First-principles data

amorphous InGaZnO4 (cooled at 3 K/ps), O atom (neighbours Ga at 1.77 Å (which has 4 O), Zn at 1.94 Å (4 O), In at 2.15 Å (5 O); 1.8 Å from the defect) at an O vacancy (charge +2; the missing O was bonded to 1 In, 1 Ga and 1 Zn; nearest metals Ga at 2.2 Å, In at 2.3 Å, Zn at 2.3 Å, Zn at 2.7 Å and Zn at 3.2 Å) by r2SCAN meta-GGA (remark: not checked against measurements; a learned potential made the glass; without the cell's charged background, about 0.2 eV higher per unit of positive charge; with the core hole its sign may differ) -> initial-state contribution to the O 1s binding energy shift from the average over O atoms in the defect-free film 0.38 eV, O 1s binding energy shift in the initial-state approximation, relative to the same atom without the defect 0.56 eV